Calculated properties

When CaF<sub>2</sub> (Fm-3m, cubic) is calculated with r2SCAN+rVV10, the heat of formation is -4.30 eV per atom. Experiment gives it a formation enthalpy of -1229.3 kJ/mol, or -4.2469 eV/atom (fluorite, 298 K).
When La<sub>8</sub>Zn<sub>7</sub>C<sub>8</sub>Bi (Cm, monoclinic) is calculated with r²SCAN, the net magnetization is 0.00 μB per atom.